Relaxed structures from a DFT study of Be on Al's site at the Sb core of the 30° Shockley partial in AlSb (F-43m)

They can include metastable forms and reference structures, such as a clean host or a free molecule. Learned potentials proposed many of the starting structures, and made any amorphous part.

The defect in the dipole's cell (Al287BeSb288, charge -3), relaxed in r2SCAN:
576
Lattice="23.3494 -21.4254 1.0394 22.1577 21.4254 -0.9375 0 0 17.4789" pbc="T T T"
Sb 13.614 10.235 -0.395
Al 16.154 11.121 -0.26
Al 31.302 11.158 -0.326
Sb 18.722 6.651 -0.21
Sb 26.313 6.671 -0.177
Al 21.245 7.546 -0.174
Al 28.827 7.562 -0.236
Sb 21.229 10.227 -0.187
Sb 28.798 10.233 -0.238
Al 23.754 11.121 -0.181
Sb 16.182 13.806 -0.231
Al 18.721 14.693 -0.153
Al 26.284 14.697 -0.17
Al 18.742 3.964 -0.14
Al 26.381 3.997 -0.118
Sb 23.762 13.798 -0.14
Sb 18.784 17.371 -0.059
Sb 26.316 17.37 -0.081
Be 16.546 0.438 0.023
Al 21.323 18.279 -0.031
Sb 14.268 -0.431 0.109
Al 14.154 -3.105 0.281
Al 29.265 -3.121 0.254
Sb 31.913 -7.567 0.427
Sb 34.463 -3.912 0.419
Al 11.702 -6.844 0.482
Al 34.445 -6.619 0.528
Sb 11.732 -4.22 0.495
Sb 9.149 -7.616 0.651
Al 6.671 -3.135 0.802
Al 37.024 -3.066 0.913
Sb 6.745 -0.456 1.051
Al 4.286 0.465 1.076
Sb 44.861 -0.464 1.171
Al 42.375 0.45 1.235
Sb 4.62 3.131 1.343
Sb 37.189 -0.404 1.368
Al 7.207 3.964 1.452
Sb 7.251 6.658 1.525
Al 37.578 4.084 1.618
Sb 37.621 6.745 1.656
Al 9.803 7.526 1.713
Sb 12.456 3.049 1.841
Sb 35.07 3.261 1.811
Al 32.587 7.625 1.805
Sb 32.574 10.281 1.831
Al 12.348 11.159 1.765
Al 15.002 3.952 1.909
Sb 14.919 6.647 1.865
Sb 30.095 6.68 1.94
Sb 17.431 10.236 1.937
Al 30.155 4.004 2.006
Sb 22.529 6.668 2.016
Al 17.445 7.553 1.956
Al 25.046 7.558 2.008
Sb 25.019 10.232 1.999
Al 19.962 11.123 1.995
Al 27.537 11.124 1.955
Sb 19.978 13.801 2.035
Sb 27.535 13.793 1.995
Sb 10.482 -0.685 2.108
Sb 32.736 -0.453 2.121
Sb 17.697 -0.403 2.092
Sb 20.078 3.103 2.056
Sb 27.651 3.107 2.071
Al 22.587 3.992 2.078
Al 22.507 14.696 2.054
Sb 22.554 17.372 2.146
Al 25.08 18.282 2.125
Sb 25.297 -0.46 2.22
Al 12.898 0.409 2.214
Al 20.2 0.424 2.208
Al 27.804 0.433 2.183
Sb 20.395 -18.295 2.4
Al 22.92 -17.391 2.369
Sb 22.993 -14.713 2.447
Al 22.989 -6.684 2.448
Sb 22.925 -4.013 2.371
Al 17.882 -3.054 2.366
Al 25.444 -3.131 2.38
Al 17.975 -13.8 2.506
Al 25.526 -13.827 2.464
Sb 17.979 -11.132 2.529
Sb 25.549 -11.148 2.488
Al 28.086 -10.272 2.547
Al 20.495 -10.241 2.483
Sb 20.47 -7.57 2.459
Sb 28.074 -7.591 2.507
Al 15.439 -6.696 2.525
Sb 15.407 -4.032 2.456
Sb 30.562 -4.015 2.483
Al 33.088 -3.079 2.534
Al 30.606 -6.694 2.587
Al 10.444 -3.307 2.644
Al 35.05 0.721 2.62
Sb 33.17 -11.194 2.697
Al 12.953 -10.311 2.65
Sb 12.957 -7.668 2.66
Sb 35.716 -7.563 2.745
Al 7.891 -6.732 2.857
Sb 7.903 -4.074 2.941
Al 38.265 -6.706 2.983
Sb 38.321 -4.024 3.074
Al 40.884 -3.146 3.175
Sb 3.029 -0.461 3.231
Al 8.213 0.359 3.217
Al 0.554 0.458 3.297
Sb 41.137 -0.474 3.406
Al 38.644 0.4 3.509
Sb 8.528 3.029 3.622
Sb 38.799 3.103 3.753
Sb 11.085 6.594 3.924
Al 36.369 7.622 3.863
Al 11.107 3.878 3.97
Al 33.867 4.185 4.007
Sb 33.83 6.824 3.998
Al 13.619 7.529 4.024
Sb 13.617 10.233 3.972
Al 31.312 11.15 4.038
Al 28.831 7.571 4.13
Sb 28.801 10.241 4.129
Al 16.153 11.128 4.111
Sb 16.174 13.815 4.143
Sb 16.273 3.098 4.167
Sb 31.425 3.109 4.178
Al 18.792 3.991 4.221
Al 26.379 3.996 4.25
Sb 18.731 6.672 4.158
Sb 26.319 6.671 4.19
Al 21.255 7.557 4.194
Sb 21.235 10.234 4.181
Al 23.759 11.127 4.188
Sb 23.769 13.802 4.227
Al 18.715 14.696 4.223
Al 26.291 14.703 4.195
Al 16.531 0.421 4.335
Al 31.515 0.412 4.331
Sb 23.871 3.106 4.274
Sb 18.77 17.374 4.324
Sb 26.335 17.374 4.276
Al 21.309 18.28 4.348
Sb 21.51 -0.451 4.402
Sb 29.017 -0.462 4.413
Al 24.014 0.432 4.391
Sb 24.163 -18.29 4.547
Al 21.648 -3.119 4.546
Sb 14.042 -0.467 4.48
Al 19.143 -17.397 4.602
Al 26.712 -17.396 4.572
Al 21.735 -13.82 4.64
Sb 24.259 -7.581 4.644
Al 19.204 -6.667 4.64
Sb 19.138 -3.997 4.558
Sb 26.728 -4.026 4.59
Al 14.129 -3.141 4.625
Al 29.252 -3.125 4.633
Sb 19.214 -14.717 4.676
Sb 26.787 -14.716 4.651
Al 29.34 -13.858 4.741
Sb 29.367 -11.165 4.744
Sb 21.751 -11.142 4.667
Al 24.278 -10.256 4.669
Al 16.722 -10.241 4.725
Sb 16.699 -7.576 4.71
Al 26.788 -6.701 4.676
Sb 14.216 -11.151 4.829
Sb 31.917 -7.567 4.796
Al 11.681 -6.77 4.833
Sb 11.669 -4.127 4.84
Sb 34.48 -3.912 4.784
Al 31.906 -10.268 4.858
Al 34.451 -6.621 4.894
Sb 9.151 -7.617 5.015
Al 6.693 -3.117 5.161
Al 35.108 0.721 5.236
Al 37.063 -3.102 5.263
Sb 6.806 -0.447 5.367
Al 4.332 0.454 5.398
Sb 44.808 -0.462 5.574
Al 42.315 0.448 5.646
Sb 37.42 -0.473 5.721
Sb 4.636 3.122 5.701
Al 7.235 3.925 5.811
Sb 7.263 6.631 5.884
Al 37.604 4.086 5.958
Sb 37.63 6.747 6.026
Sb 35.114 3.238 6.136
Al 9.808 7.518 6.077
Al 12.348 11.157 6.133
Sb 10.297 -0.615 6.176
Sb 12.447 3.035 6.22
Sb 14.914 6.661 6.241
Al 32.581 7.642 6.21
Sb 32.57 10.297 6.218
Al 14.965 3.972 6.322
Al 30.145 4.013 6.344
Sb 30.09 6.689 6.31
Al 17.446 7.554 6.328
Sb 17.433 10.237 6.305
Al 27.539 11.13 6.325
Sb 20.08 3.112 6.434
Sb 27.643 3.109 6.441
Sb 22.532 6.671 6.387
Al 25.05 7.56 6.376
Sb 25.021 10.234 6.368
Al 19.965 11.123 6.363
Sb 19.985 13.8 6.401
Sb 27.538 13.799 6.363
Al 22.514 14.697 6.42
Sb 32.955 -0.394 6.475
Al 22.596 3.995 6.45
Sb 22.569 17.372 6.509
Al 25.097 18.285 6.482
Sb 25.262 -0.462 6.607
Sb 17.751 -0.447 6.588
Al 12.684 0.366 6.623
Al 20.247 0.438 6.582
Al 27.76 0.434 6.581
Al 22.91 -17.391 6.743
Sb 22.92 -4.015 6.748
Al 17.877 -3.115 6.745
Sb 20.382 -18.297 6.774
Sb 22.99 -14.713 6.819
Al 25.524 -13.823 6.835
Sb 20.465 -7.564 6.833
Al 22.986 -6.686 6.822
Sb 15.378 -4.018 6.829
Sb 30.588 -3.993 6.847
Al 25.438 -3.132 6.755
Al 17.98 -13.795 6.875
Sb 17.98 -11.126 6.905
Sb 25.551 -11.143 6.858
Al 28.09 -10.265 6.914
Al 20.495 -10.237 6.855
Sb 28.084 -7.581 6.875
Al 15.427 -6.685 6.895
Al 33.119 -3.045 6.892
Al 12.941 -10.273 7.021
Sb 12.931 -7.62 7.018
Al 30.619 -6.679 6.954
Al 10.401 -3.122 6.996
Sb 33.171 -11.201 7.065
Sb 35.713 -7.565 7.117
Al 7.892 -6.715 7.218
Sb 7.91 -4.061 7.304
Al 38.259 -6.703 7.365
Sb 38.304 -4.019 7.472
Al 40.865 -3.136 7.559
Sb 3.074 -0.458 7.57
Al 8.28 0.335 7.607
Al 0.598 0.456 7.646
Sb 41.049 -0.458 7.83
Al 38.547 0.474 7.968
Sb 8.523 3.023 8.009
Sb 38.784 3.149 8.138
Al 36.365 7.624 8.23
Al 11.092 3.884 8.339
Sb 11.084 6.599 8.296
Sb 13.617 10.239 8.344
Al 33.865 4.064 8.35
Sb 33.854 6.735 8.356
Al 13.615 7.538 8.402
Al 31.303 11.176 8.409
Sb 16.269 3.106 8.549
Sb 31.389 3.136 8.536
Sb 18.73 6.675 8.53
Al 28.827 7.57 8.503
Sb 28.8 10.243 8.5
Al 16.157 11.124 8.48
Sb 16.185 13.809 8.509
Al 31.598 0.472 8.617
Sb 23.871 3.106 8.65
Al 18.79 3.995 8.602
Al 26.381 4 8.623
Sb 26.314 6.674 8.563
Al 21.256 7.558 8.566
Sb 21.235 10.236 8.552
Al 23.759 11.128 8.558
Sb 23.769 13.804 8.597
Al 18.725 14.695 8.588
Al 26.291 14.706 8.562
Sb 26.333 17.378 8.646
Sb 29.09 -0.452 8.746
Sb 18.791 17.372 8.682
Al 21.332 18.28 8.712
Sb 13.982 -0.46 8.847
Sb 21.49 -0.452 8.8
Al 16.467 0.433 8.764
Al 23.995 0.432 8.781
Sb 24.175 -18.291 8.909
Al 26.723 -17.398 8.927
Al 21.639 -3.123 8.921
Al 19.145 -17.391 8.98
Sb 19.215 -14.713 9.047
Sb 26.793 -14.718 9.015
Al 21.736 -13.817 9.012
Sb 21.755 -11.139 9.037
Al 24.282 -10.254 9.039
Sb 24.265 -7.578 9.012
Al 19.194 -6.676 9.02
Al 26.794 -6.695 9.043
Sb 19.127 -4.006 8.951
Sb 26.739 -4.018 8.956
Al 14.099 -3.127 9.008
Al 29.266 -3.12 8.994
Al 29.347 -13.861 9.092
Sb 29.369 -11.168 9.106
Al 16.71 -10.238 9.097
Sb 16.68 -7.57 9.084
Sb 14.196 -11.135 9.2
Al 31.907 -10.271 9.224
Sb 31.914 -7.57 9.165
Al 11.662 -6.712 9.197
Sb 11.623 -4.065 9.184
Sb 34.464 -3.915 9.158
Al 34.446 -6.623 9.267
Sb 9.145 -7.596 9.382
Al 6.692 -3.123 9.524
Al 37.024 -3.068 9.654
Sb 6.8 -0.447 9.725
Al 4.33 0.457 9.766
Sb 44.876 -0.465 9.932
Al 42.386 0.447 9.987
Sb 37.189 -0.406 10.111
Sb 4.632 3.127 10.068
Al 7.221 3.961 10.162
Sb 7.256 6.657 10.251
Al 37.579 4.083 10.358
Sb 37.623 6.744 10.395
Al 9.808 7.523 10.447
Al 32.587 7.638 10.544
Al 12.35 11.157 10.507
Sb 12.44 3.043 10.591
Sb 35.071 3.262 10.55
Sb 14.913 6.663 10.615
Sb 32.57 10.297 10.568
Sb 10.285 -0.583 10.666
Al 14.959 3.975 10.711
Al 30.156 4.01 10.745
Sb 30.096 6.687 10.679
Al 17.445 7.555 10.704
Al 25.045 7.559 10.749
Sb 17.433 10.239 10.678
Sb 25.019 10.233 10.739
Al 19.965 11.126 10.735
Al 27.537 11.13 10.694
Sb 27.534 13.798 10.731
Sb 20.07 3.109 10.811
Sb 27.652 3.109 10.811
Al 22.588 3.992 10.823
Sb 22.526 6.668 10.759
Sb 19.985 13.806 10.775
Al 22.516 14.701 10.793
Sb 32.738 -0.454 10.858
Al 27.803 0.435 10.923
Sb 22.575 17.378 10.886
Al 25.108 18.289 10.858
Sb 25.294 -0.459 10.964
Sb 17.689 -0.441 11.012
Al 12.67 0.381 11.029
Al 20.201 0.434 10.972
Sb 20.4 -18.297 11.14
Al 22.925 -17.393 11.107
Sb 22.926 -4.014 11.114
Al 17.853 -3.109 11.131
Al 25.445 -3.131 11.121
Sb 22.997 -14.716 11.186
Al 17.976 -13.798 11.245
Al 25.53 -13.829 11.202
Sb 25.552 -11.15 11.227
Al 20.496 -10.238 11.224
Sb 20.468 -7.566 11.205
Sb 28.076 -7.591 11.243
Al 22.989 -6.686 11.189
Sb 15.349 -4.006 11.211
Sb 30.564 -4.016 11.221
Sb 17.98 -11.129 11.268
Al 28.088 -10.272 11.278
Al 15.41 -6.673 11.272
Al 30.608 -6.695 11.324
Al 33.089 -3.08 11.273
Sb 33.173 -11.196 11.436
Al 12.927 -10.232 11.392
Sb 12.897 -7.564 11.4
Al 10.383 -3.098 11.377
Al 35.05 0.722 11.358
Sb 35.718 -7.565 11.485
Al 7.888 -6.721 11.59
Al 38.267 -6.706 11.724
Sb 7.909 -4.069 11.669
Sb 38.324 -4.025 11.814
Al 40.889 -3.147 11.916
Al 8.218 0.407 11.917
Sb 3.114 -0.454 11.971
Al 0.616 0.45 12.043
Sb 41.141 -0.476 12.151
Al 38.647 0.398 12.251
Sb 8.496 3.07 12.367
Sb 38.803 3.099 12.491
Al 36.365 7.635 12.59
Al 11.082 3.883 12.707
Al 33.867 4.188 12.745
Sb 11.081 6.598 12.669
Sb 33.829 6.828 12.734
Sb 13.617 10.232 12.719
Al 13.617 7.527 12.783
Al 31.313 11.157 12.778
Sb 16.253 3.09 12.934
Sb 31.426 3.111 12.916
Sb 18.723 6.665 12.904
Sb 26.319 6.672 12.931
Al 21.249 7.553 12.938
Al 28.831 7.575 12.87
Sb 21.233 10.232 12.922
Sb 28.801 10.246 12.868
Al 16.153 11.127 12.853
Al 23.758 11.127 12.928
Sb 16.177 13.815 12.883
Al 26.296 14.704 12.935
Sb 23.87 3.105 13.016
Al 18.777 3.983 12.985
Al 26.379 3.996 12.989
Sb 23.772 13.804 12.967
Al 18.719 14.697 12.963
Sb 26.345 17.379 13.023
Sb 29.02 -0.462 13.149
Al 24.007 0.432 13.135
Al 31.518 0.413 13.067
Sb 18.779 17.375 13.064
Al 21.32 18.281 13.085
Sb 21.5 -0.45 13.159
Al 16.426 0.418 13.235
Sb 24.175 -18.293 13.283
Al 19.148 -17.399 13.34
Al 26.722 -17.4 13.297
Sb 19.129 -3.995 13.322
Sb 26.731 -4.028 13.328
Al 21.641 -3.119 13.283
Sb 13.893 -0.461 13.291
Sb 19.218 -14.719 13.412
Sb 26.792 -14.719 13.388
Al 21.739 -13.823 13.378
Sb 21.755 -11.145 13.404
Al 24.281 -10.258 13.407
Sb 16.69 -7.57 13.441
Sb 24.262 -7.583 13.382
Al 19.198 -6.665 13.386
Al 26.791 -6.703 13.413
Al 14.09 -3.123 13.413
Al 29.254 -3.126 13.371
Al 29.341 -13.847 13.462
Sb 29.367 -11.157 13.477
Sb 14.207 -11.133 13.543
Al 16.719 -10.236 13.46
Sb 31.918 -7.566 13.534
Sb 34.481 -3.912 13.522
Al 31.908 -10.266 13.594
Al 11.633 -6.661 13.603
Al 34.452 -6.62 13.633
Sb 11.579 -3.983 13.607
Sb 9.139 -7.607 13.756
Al 6.716 -3.147 13.897
Al 37.063 -3.101 14.002
Al 35.105 0.722 13.973
Sb 6.922 -0.47 14.096
Al 4.424 0.45 14.157
Sb 44.834 -0.461 14.307
Al 42.334 0.447 14.383
Sb 4.639 3.127 14.441
Sb 37.416 -0.473 14.458
Al 7.208 3.994 14.528
Sb 7.253 6.68 14.622
Al 37.604 4.086 14.69
Sb 37.63 6.747 14.749
Al 9.808 7.532 14.817
Sb 35.113 3.239 14.872
Al 32.581 7.64 14.948
Al 12.349 11.163 14.875
Sb 12.415 3.021 14.971
Sb 14.905 6.624 14.993
Sb 30.09 6.688 15.048
Sb 17.428 10.226 15.046
Sb 32.57 10.295 14.955
Al 14.975 3.923 15.13
Al 30.145 4.012 15.082
Sb 22.528 6.666 15.127
Al 17.432 7.54 15.076
Al 25.046 7.556 15.115
Sb 25.017 10.229 15.108
Al 19.96 11.117 15.104
Al 27.535 11.12 15.067
Sb 19.985 13.796 15.141
Sb 27.527 13.788 15.109
Sb 32.954 -0.393 15.213
Sb 20.077 3.103 15.182
Sb 27.644 3.108 15.179
Al 22.588 3.99 15.191
Al 22.514 14.696 15.161
Al 25.101 18.286 15.227
Sb 25.269 -0.465 15.341
Al 20.19 0.424 15.324
Al 27.764 0.434 15.317
Sb 22.572 17.373 15.25
Sb 20.388 -18.297 15.513
Al 22.918 -17.395 15.479
Sb 22.921 -4.016 15.482
Al 17.867 -3.058 15.496
Al 25.438 -3.134 15.49
Sb 17.68 -0.396 15.47
Sb 22.994 -14.716 15.557
Al 17.982 -13.797 15.608
Al 25.527 -13.825 15.572
Sb 17.981 -11.129 15.634
Sb 25.553 -11.145 15.597
Al 20.497 -10.24 15.591
Sb 20.468 -7.57 15.569
Sb 28.085 -7.582 15.614
Al 15.429 -6.69 15.633
Al 22.987 -6.686 15.557
Sb 15.386 -4.027 15.571
Sb 30.588 -3.993 15.586
Al 33.119 -3.044 15.63
Al 12.707 0.39 15.567
Al 12.94 -10.277 15.74
Al 28.091 -10.266 15.652
Sb 12.93 -7.623 15.725
Al 30.619 -6.679 15.692
Sb 33.172 -11.19 15.806
Sb 35.713 -7.56 15.857
Al 10.396 -3.255 15.924
Al 7.883 -6.747 15.968
Al 38.26 -6.701 16.104
Sb 7.88 -4.093 16.07
Sb 38.304 -4.017 16.21
Al 40.865 -3.135 16.294
Sb 3.112 -0.455 16.311
Al 8.027 0.447 16.386
Al 0.622 0.454 16.381
Sb 10.415 -0.663 16.617
Sb 41.046 -0.456 16.557
Al 38.544 0.478 16.701
Sb 8.472 3.093 16.735
Sb 38.782 3.154 16.873
Sb 11.074 6.604 17.039
Al 36.369 7.609 16.957
Al 11.078 3.891 17.084
Al 33.864 4.06 17.088
Sb 33.854 6.73 17.093
Al 13.614 7.533 17.143
Sb 16.284 2.928 17.292
Sb 31.388 3.134 17.275
Al 31.598 0.471 17.356
Sb 23.873 3.104 17.386
Sb 29.091 -0.453 17.485
Sb 21.501 -0.45 17.519
Al 23.999 0.43 17.511
Sb 24.176 -18.292 17.651
Al 19.146 -17.391 17.716
Al 26.722 -17.399 17.67
Al 21.736 -13.819 17.748
Sb 19.132 -4.007 17.676
Sb 26.738 -4.02 17.695
Al 21.639 -3.118 17.652
Sb 19.214 -14.712 17.784
Sb 26.791 -14.718 17.756
Al 29.34 -13.852 17.844
Sb 21.755 -11.141 17.774
Al 16.716 -10.251 17.829
Al 24.282 -10.254 17.777
Sb 16.694 -7.585 17.811
Sb 24.264 -7.578 17.75
Al 19.2 -6.673 17.751
Al 26.794 -6.697 17.782
Sb 14.204 -11.156 17.913
Sb 29.366 -11.161 17.853
Al 31.905 -10.266 17.966
